Within r²SCAN ΔSCF on r²SCAN+rVV10 geometries, an N atom (in C9H17HfN2; bonded to 2 C and Hf, and to Mo of the surface) of reacted HfCp(NMe2)3 (split into C9H17HfN2 (on Mo and O) and C2H6N (on Mo)) on Mo(110), with half a layer of O in threefold hollows (2×1) (coverage 0.89 per nm²) (remark: its lab check passed, but had no case like this; other products may be lower) is found to have a core-level N 1s binding energy (from the Fermi level, calibrated to one measured line) of 398.16 eV. A Zn atom (bonded to 4 O; 3.53 Å from the defect) at an O vacancy holding two H (charge 0; as two H on metals; the missing O was bonded to 2 In and 1 Ga; nearest metals In at 2.0 Å, Ga at 2.0 Å, In at 2.9 Å, Ga at 3.6 Å and Ga at 3.9 Å) in InGaZnO4 with an amorphous structure was studied in LAK on r²SCAN geometries (remark: such values missed their lab check; a learned potential made the glass; includes a lasting rearrangement of the glass), where its quadrupole coupling C_Q of ⁶⁷Zn equals 21.0 MHz. Within r²SCAN, Ba on Si's site in 4H-SiC in P63mc (on the 2a site with 4 C neighbours at a mean 1.88 Å) is found to have a distance from the Ba atom to its nearest neighbour, C (charge +1) of 2.37 Å, a displacement of the Ba atom from the lattice site (charge +1) of 0.03 Å, a distance from the Ba atom to its nearest neighbour, C (charge 0) of 2.37 Å, a displacement of the Ba atom from the lattice site (charge 0) of 0.17 Å, a distance from the Ba atom to its nearest neighbour, C (charge -1) of 2.37 Å and a displacement of the Ba atom from the lattice site (charge -1) of 0.20 Å. Within r²SCAN-D4//ωB97X-D3(BJ), the gas-phase ion-pair formation e⁻ + SeMeCl → SeMe⁺ + Cl⁻ + e⁻ (remark: not checked against measurements) is found to have a thermochemical threshold energy at 0 K of 7.88 eV. The etch step (*Si)2(*SiCl)SiCl + HCl(g) → (*Si)2SiCl2 + *SiHCl (HCl breaking the Si-Si dimer bond; biaxially strained by -2%) on Si(100)(2×1) with two Cl atoms per dimer (one on each Si) (1.14 nm² supercell) was studied in transition-state theory on HSE06-D3(BJ)//r²SCAN+rVV10 with a ωB97M-V cluster correction (remark: r2SCAN+rVV10 missed its lab check on barriers), where its log10 of the rate of crossing the barrier in s⁻¹ (from the gas at 1 Torr, per free site, 25 °C) equals -29.6, its log10 of the rate of crossing the barrier in s⁻¹ (from the gas at 1 Torr, per free site, 250 °C) equals -15.8, its log10 of the rate of crossing the barrier in s⁻¹ (from the gas at 1 Torr, per free site, 600 °C) equals -8.4, its log10 of the rate constant of crossing the barrier in s⁻¹ (from the adsorbed state, 25 °C) equals -23.5 and its log10 of the rate constant of crossing the barrier in s⁻¹ (from the adsorbed state, 250 °C) equals -9.0. Within r²SCAN with spin–orbit coupling + Boltzmann transport with a constant mean free path, bcc W (relaxed using the r2SCAN functional) (remark: not checked against measurements) is found to have a transverse orbital magnetoresistance Δρ/ρ (averaged over three axes, with field times mean free path at 100 T nm) of 0.47 %, a transverse orbital magnetoresistance Δρ/ρ (averaged over three axes, with field times mean free path at 1000 T nm) of 29 %, a longitudinal orbital magnetoresistance Δρ/ρ (averaged over three axes, with field times mean free path at 100 T nm) of 0.032 % and a longitudinal orbital magnetoresistance Δρ/ρ (averaged over three axes, with field times mean free path at 1000 T nm) of 0.83 %. The reaction P=O + HF → P(F)-OH of one molecule with one P=O bond in phosphosilicate glass (PSG) with P:Si = 1:8 (Si32P4O74 model) (at one 1.46 Å bond picked as typical, with the attacked P bonded to 4 O, and the double bond's O to 1 P) was studied in r²SCAN+rVV10 (remark: barely checked against measurements; the glass is a bond-switching model; probably about 0.2 eV too low, to judge by coupled cluster on molecules), where its transition-state energy (relative to the free gas and the empty glass) equals 0.51 eV and its activation barrier (from the molecule's lowest state beside the bond) equals 1.15 eV. a free-standing (-101) film of 8 cation layers cut from monoclinic (P21/c) ZrO2 (with 3 H2O taken up on each face per 35 Å² cell) was studied in LDA on r²SCAN+rVV10 geometries (remark: not checked against measurements; sensitive to the arrangement of H), where its magnitude of the difference between its faces' vacuum levels equals 0.00 eV. Within r²SCAN+rVV10 on rev-vdW-DF2 geometries, an ordered monolayer of the carboxylic acid C19H38O2 (R-COOH → RCOO* + H*, R = octadecyl, H* on a surface anion) on clean TiO2 anatase (101) (molecular coverage 3.45 nm⁻², 2 per periodic cell) (remark: not checked against measurements) is found to have a reaction energy per molecule (from the uncoated surface and the gas, negative if favourable) of -2.88 eV. Within GGA-PBEsol, interstitial O at the tetragonal MoSi2(110)/Ti-terminated TiN(111) interface (Γ = 1/0.71 atoms/nm², 4:9 interface supercell, twisted by 0.1°, TiN lattice strained 0.9% and 0.6%) (remark: the same calculation in r2SCAN missed its lab check; an idealized interface, with no sites tried inside the TiN; the conductor would break within itself first) is found to have a Rice-Wang change in the work of separation per solute atom (negative if embrittling) (solute on the TiN fracture surface) of -2.85 eV. The removal of one surface atom as CH(g) on diamond(100)(2×1) + 15.8 H/nm², adsorbed on the bare symmetric-dimer surface (surface unit cell of 1.01 nm²) was studied in HSE06//r²SCAN+rVV10 (remark: not checked against measurements; an upper bound; r2SCAN+rVV10's magnetism here may be an artefact), where its removal energy (at the easiest site found, with any ligands taken from the surface) equals 11.14 eV. Within r²SCAN+rVV10, the etch step (*O)2SiF2 + SF4(g) → (*O)SiF3 + *OSF3 (SF4 breaking the Si-O back bond) on geminal-silanol-terminated α-quartz SiO2(0001) (9.7 OH nm⁻²) (1.44 nm² supercell) is found to have a calculated gap of the thin slab with its surface states (before the step) of 6.22 eV and a calculated gap of the thin slab with its surface states (with the products adsorbed) of 5.42 eV. An O atom (neighbours Zn at 1.90 Å (which has 4 O), In at 2.15 Å (5 O), In at 2.17 Å (6 O), In at 2.35 Å (6 O)) in amorphous In-Ga-Zn-O (In:Ga:Zn = 3:1:2) (defect-free quenched configuration #3, spectral broadening 1 eV, measured ZnO peak used as the energy calibration standard) was studied in r²SCAN with a full core hole (remark: not checked against measurements; a learned potential made the glass), where its peak cross-section of the O K-edge absorption (1st of 2 peaks) equals 1.40 Mb and its peak cross-section of the O K-edge absorption (2nd of 2 peaks) equals 0.77 Mb. Within r²SCAN, β-Ga2O3 (C2/m) with Cl on 2.78% of the O sites (1.6×10²¹ cm⁻³) (periodic array of neutral dopants, site beside 3 Ga (1 of them tetrahedral), at the undoped r2SCAN lattice, site symmetry m, no spin-orbit coupling) (remark: the same calculation in HSE06 missed its lab check) is found to have an optical effective mass along a (undoped host with as many electrons in rigid bands) of 0.501 m_e, an optical effective mass along b (undoped host with as many electrons in rigid bands) of 0.479 m_e and an optical effective mass normal to a and b (undoped host with as many electrons in rigid bands) of 0.475 m_e. the deprotonation of [NbO(C2O4)(OH)(H2O)2] to [NbO(C2O4)(OH)2(H2O)]⁻ and H⁺ in aqueous solution (ligand, in any protonation state: oxalate) was studied in PBE0-D3(BJ)/SMD//B3LYP-D4 with no outer waters and a literature proton hydration energy (remark: the same calculation in ωB97M-V/SMD missed its lab check; the method's mean absolute error on like measurements is 4.1 log units), where its pKa at 25 °C equals -1.9. Within r²SCAN on rescaled PBEsol geometries, a free-standing 1 nm thick (110) film of CoAl in Pm-3m (5 atomic layers) (remark: not checked against measurements) is found to have an excess energy over the bulk crystal (0 K) of 0.346 eV/atom and an excess energy per nominal surface area (0 K) of 2.46 J/m². Hf_Zr point defect in suspended monolayer 1T-ZrSe2 was studied in HSE (remark: a lower bound, as the guest's own compounds aren't counted; not checked against measurements), where its formation energy when neutral (Zr-rich, with Hf from hcp Hf) equals 0.06 eV and its formation energy when neutral (Se-rich, with Hf from hcp Hf) equals -4.65 eV. The reaction [C2H3O2]* + MoOF4 → F* + [C2H3O2]MoOF3 at a full inhibitor layer of acetic acid (bound by AcOH + NH2* → C2H3O2* + NH3; 4.3 per nm²) on a-Si3N4 with 4.3 NH2/nm² and 4.3 NH/nm² (1.16 nm² surface unit cell) was studied in r²SCAN+rVV10 (remark: an unconfirmed saddle; one patch of a glass that a learned potential made; the slab has a lower form), where its Bader charge of the reacting Si atom at the transition state equals 3.27 e, its Bader charge of the reacting O atom at the transition state equals -1.23 e, its Bader charge of the reacting Mo atom at the transition state equals 2.82 e and its Bader charge of the reacting F atom at the transition state equals -0.88 e. Within RPBE on r²SCAN+rVV10 geometries, K adatom on a free-standing 1H-MoTe2 monolayer with a V_Te2 column vacancy (top and bottom Te of the same column missing) (remark: not checked against measurements; the highest hop lies on one face, not in the crossing) is found to have a barrier to pass through the sheet from where it lands of 2.74 eV. Sb substituting for Al in sapphire (Al2O3) (charge state +2, free-carrier scattering neglected, defect concentration 1 × 10²⁰ cm⁻³, directionally averaged) was studied in HSE06 (partly with r²SCAN force constants) + T-matrix and Boltzmann transport (remark: the same calculation in r2SCAN missed its lab check on dopants that give free carriers; the defect's scattering is probably a little low), where its reduction of the lattice thermal conductivity at 300 K equals 27 % and its added thermal resistivity at 300 K equals 9.7 m K/kW. a two-atom system of uncharged Na and Rh in free space (lowest electronic state located, positive if the negative end points away from Rh) was studied in scalar-relativistic r²SCAN, where its dipole moment (0.5 Å apart) equals 2.32 D, its dipole moment (0.6 Å apart) equals 1.87 D, its dipole moment (0.7 Å apart) equals -0.42 D, its dipole moment (0.8 Å apart) equals -2.09 D, its dipole moment (0.9 Å apart) equals -2.89 D and its dipole moment (1 Å apart) equals -3.11 D. Within ωB97M-V/SMD//B3LYP-D4, the first intermediate in the aqueous cleavage of the Si-N bond of Si(NH2)2F-NHSiH3 (a cluster model of silicon nitride) by HF2⁻ (1 further explicit water, etchant at 1 mol/L, associative path; at this point: adduct) is found to have a Si-N Wiberg bond order (bond to the leaving group) of 0.74, an intrinsic atomic orbital charge on the central Si of 1.83 e and an intrinsic atomic orbital charge on the leaving N of -1.18 e. Within PBEsol at r²SCAN's lattice, a pair made of Hf substituting for Al and a N self-interstitial in 2H-AlN (charge state -2, Cs symmetry) is found to have a mean distance from N to 3 Al neighbours (for the defect's N, 72-site cell, one k-point) of 1.980 Å. One Ne atom in a-SiCN:H (21 at.% H, Si46N32C26H28) (at the bottleneck in one glass model, encircled by 6 Si, 3 C and 3 N atoms, centred 1.47 Å from the closest atom of the undistorted host, tightest contact 1.87 Å from guest Ne to host H) was studied in rev-vdW-DF2 on r²SCAN+rVV10 geometries (remark: not checked against measurements; the glass is a bond-switching model), where its barrier to permeation (highest point of the easiest path through the glass, relative to the free gas) equals 2.05 eV and its barrier to diffusion (highest point of the easiest path through the glass, relative to the lowest site) equals 2.10 eV. Within transition-state theory on optB88-vdW//r²SCAN+rVV10, MoO2Cl2 adsorbed on bare TiN(100) (1.16 nm² cell) (remark: not checked against measurements) is found to have a Arrhenius activation energy of molecular desorption (250 °C) of 4.26 eV, a log10 of the rate constant of molecular desorption in s⁻¹ (150 °C) of -32.0, a log10 of the rate constant of molecular desorption in s⁻¹ (250 °C) of -22.2, a log10 of the rate constant of molecular desorption in s⁻¹ (350 °C) of -15.7 and a log10 of the rate constant of molecular desorption in s⁻¹ (450 °C) of -10.9. Within LAK on r²SCAN geometries, a Ga atom (neighbours O at 1.84, 1.87 and 1.95 Å; nearest metal Zn at 2.94 Å; 1.9 Å from the defect) with the most spin in its sphere at an O vacancy (charge +1; the missing O was bonded to 3 Ga; nearest metals Ga at 1.8 Å, Ga at 1.9 Å, Ga at 2.1 Å, Zn at 2.7 Å and Ga at 3.6 Å) in amorphous In-Ga-Zn oxide (In:Ga:Zn = 1:2:1) (remark: not checked against measurements; a learned potential made the glass; the isotropic part lacks core polarization; this form is never the stable one in HSE06) is found to have an isotropic ⁶⁹Ga hyperfine coupling of 2830 MHz, a principal ⁶⁹Ga hyperfine value (smallest in size) of 2744 MHz, a principal ⁶⁹Ga hyperfine value (middle in size) of 2746 MHz and a principal ⁶⁹Ga hyperfine value (largest in size) of 2998 MHz. Within PBEsol ΔSCF on r²SCAN+rVV10 geometries, a Cl atom (bonded to Ta, and to Hf of the surface) of intact adsorbed TaCl5 on amorphous HfO2 surface with OH at an areal density of 6.7 nm⁻² (coverage 0.84 × 10¹⁴ cm⁻²) (remark: not checked against measurements; one small patch, and a learned potential made the glass; a bond of the surface opens) is found to have a core-level Cl 2p3/2 binding-energy shift (relative to Cl bonded to Ta in gaseous TaCl5, 2.27 Å from its heavy neighbour) of -2.91 eV. Mo(NH)F3(ad) → Mo(NH)F2(ad) + F(ad) on β-Mo2N(001) (Mo/N-terminated) was studied in harmonic transition-state theory on rev-vdW-DF2 (remark: this method missed its lab check on barriers), where its log10 of the forward rate constant in s⁻¹ (200 °C) equals 2.6, its log10 of the forward rate constant in s⁻¹ (300 °C) equals 4.6, its log10 of the forward rate constant in s⁻¹ (400 °C) equals 5.9 and its log10 of the backward rate constant in s⁻¹ (300 °C, per site at unit coverages) equals 7.5. the gas-phase ion-pair formation e⁻ + RhCl2 → RhCl⁺ + Cl⁻ + e⁻ was studied in ωB97M-V//ωB97X-D3(BJ) (remark: not checked against measurements), where its thermochemical threshold energy at 0 K equals 8.50 eV. gaseous IrOCl (name: chlorooxoiridium) was studied in CCSD(T)//ωB97X-D3(BJ) (remark: not checked against measurements; a ground state's spin is unsure), where its anion vertical detachment energy equals 2.69 eV. Within LAK with a full core hole on r²SCAN geometries, an O atom (of a hydroxyl; neighbours Ga at 1.95 Å (which has 5 O), In at 2.09 Å (6 O), In at 2.49 Å (6 O); H at 0.971 Å; 0.97 Å from the defect) at interstitial H (charge +1; as a hydroxyl; nearest metals Ga at 2.5 Å, Ga at 2.6 Å, In at 2.7 Å, In at 3.0 Å and In at 3.0 Å) in amorphous In-Ga oxide (In:Ga = 1:1) (1 eV broadening, energy scale calibrated to ZnO's measured peak) (remark: such values missed their lab check; a learned potential made the glass) is found to have an onset of the O K-edge absorption (where the cross-section reaches 0.25 Mb) of 534.00 eV, a centroid of the O K-edge absorption (over 528 to 548 eV) of 539.74 eV, a peak energy of the O K-edge absorption (1st of 3 peaks) of 536.6 eV, a peak energy of the O K-edge absorption (2nd of 3 peaks) of 541.1 eV and a peak energy of the O K-edge absorption (3rd of 3 peaks) of 543.7 eV. the reactant complex of the gas-phase reaction Hf(CH3O)3Cp + SiH3OH → Hf(OSiH3)(CH3O)2Cp + CH3OH (singlet; second reactant: a molecular model of a lone silanol, in its smallest model; surface modeled: silica) was studied in ωB97M-V//ωB97X-D3(BJ) (remark: not checked against measurements), where its enthalpy at 298 K relative to the separated reactants equals -54.3 kJ/mol.